DFT results

With PET-MAD-S 1.6+D3(BJ) (machine-learned potential), we obtain for Mg$_{2}$NH (R$\bar{3}$m) a ΔE$_{f}$ of -0.7 eV atom⁻¹.